Calculated properties

NiPd$_{4}$Ag$_{2}$ (space group Cmmm, No. 65) by r2SCAN meta-GGA => real dielectric function ε$_{1}$(633 nm) -11, imaginary part of the dielectric constant at a wavelength of 633 nm 17
La2CuZn3Ge4 (space group P-4m2) by r2SCAN meta-GGA => real dielectric function ε$_{1}$(633 nm) -0.92, imaginary part of the dielectric constant at a wavelength of 633 nm 26
SrNiGeN (space group P4/nmm) by r2SCAN meta-GGA => real dielectric function ε$_{1}$(633 nm) 3.9, imaginary part of the dielectric constant at a wavelength of 633 nm 9.8
Pd$_{8}$Au$_{2}$B (space group Imm2, No. 44) by r2SCAN meta-GGA => real dielectric function ε$_{1}$(633 nm) -6.3, imaginary part of the dielectric constant at a wavelength of 633 nm 19
Ti$_{4}$Mn$_{3}$Ru (space group P4/mmm, No. 123) by r2SCAN meta-GGA => real dielectric function ε$_{1}$(633 nm) 6.1, imaginary part of the dielectric constant at a wavelength of 633 nm 21
K$_{3}$Zn$_{2}$F$_{9}$ (space group P$\bar{3}$m1, No. 164) by r2SCAN meta-GGA => real dielectric function ε$_{1}$(633 nm) 0.44, imaginary part of the dielectric constant at a wavelength of 633 nm 0.79
La$_{2}$Ni$_{3}$CuAs$_{4}$ (space group P$\bar{4}$m2, No. 115) by r2SCAN meta-GGA => real dielectric function ε$_{1}$(633 nm) 5.9, imaginary part of the dielectric constant at a wavelength of 633 nm 15
La$_{2}$Te (space group Cmcm, No. 63) by r2SCAN+rVV10 => real dielectric function ε$_{1}$(633 nm) -5.0, imaginary part of the dielectric constant at a wavelength of 633 nm 12
Sc$_{2}$Zn$_{3}$In$_{3}$ (space group Pmmm, No. 47) by r2SCAN meta-GGA => real dielectric function ε$_{1}$(633 nm) -0.33, imaginary part of the dielectric constant at a wavelength of 633 nm 31
Ti (space group P6$_{3}$/mmc, No. 194) by r2SCAN meta-GGA => real dielectric function ε$_{1}$(633 nm) -0.05, imaginary part of the dielectric constant at a wavelength of 633 nm 21
Au2Ge3 (space group P63/mmc) by r2SCAN meta-GGA => real dielectric function ε$_{1}$(633 nm) -21, imaginary part of the dielectric constant at a wavelength of 633 nm 25
Sc$_{6}$Sb$_{2}$As$_{3}$Te (space group C2/m, No. 12) by r2SCAN meta-GGA => real dielectric function ε$_{1}$(633 nm) 7.9, imaginary part of the dielectric constant at a wavelength of 633 nm 12
LaMgPd$_{5}$P$_{2}$ (space group P4/mmm, No. 123) by r2SCAN meta-GGA => real dielectric function ε$_{1}$(633 nm) -8.5, imaginary part of the dielectric constant at a wavelength of 633 nm 19
Ba2Pd3GaSn4 (space group P-4m2) by r2SCAN meta-GGA => real dielectric function ε$_{1}$(633 nm) -10, imaginary part of the dielectric constant at a wavelength of 633 nm 13
V$_{2}$W$_{5}$ (space group C2/m, No. 12) by r2SCAN meta-GGA => real dielectric function ε$_{1}$(633 nm) -0.99, imaginary part of the dielectric constant at a wavelength of 633 nm 24
Sc$_{4}$BSe$_{3}$ (space group Cmmm, No. 65) by r2SCAN meta-GGA => real dielectric function ε$_{1}$(633 nm) 3.4, imaginary part of the dielectric constant at a wavelength of 633 nm 8.8
Zr$_{3}$Ni$_{2}$RhGa$_{3}$ (space group P$\bar{6}$2m, No. 189) by r2SCAN meta-GGA => real dielectric function ε$_{1}$(633 nm) 16, imaginary part of the dielectric constant at a wavelength of 633 nm 21
MnRh$_{4}$Ga$_{3}$ (space group Pmmm, No. 47) by r2SCAN meta-GGA => real dielectric function ε$_{1}$(633 nm) 3.7, imaginary part of the dielectric constant at a wavelength of 633 nm 18
L12 Cu$_{3}$Al (space group Pm$\bar{3}$m, No. 221) by r2SCAN meta-GGA => real dielectric function ε$_{1}$(633 nm) -9.2, imaginary part of the dielectric constant at a wavelength of 633 nm 1.8
ordered LaSb$_{0.8}$As$_{0.2}$ (space group I4/mmm, No. 139) by r2SCAN+rVV10 => real dielectric function ε$_{1}$(633 nm) 8.6, imaginary part of the dielectric constant at a wavelength of 633 nm 8.7
MnFeZn$_{2}$ (space group I4/mmm, No. 139) by r2SCAN meta-GGA => real dielectric function ε$_{1}$(633 nm) -2.9, imaginary part of the dielectric constant at a wavelength of 633 nm 15
Sr$_{5}$ZnIn$_{4}$ (space group P4/mmm, No. 123) by r2SCAN meta-GGA => real dielectric function ε$_{1}$(633 nm) -7.3, imaginary part of the dielectric constant at a wavelength of 633 nm 12
RhPdB (space group C2/m, No. 12) by r2SCAN meta-GGA => real dielectric function ε$_{1}$(633 nm) -6.7, imaginary part of the dielectric constant at a wavelength of 633 nm 19
SrMgIn$_{4}$ (space group Immm, No. 71) by r2SCAN meta-GGA => real dielectric function ε$_{1}$(633 nm) -14, imaginary part of the dielectric constant at a wavelength of 633 nm 33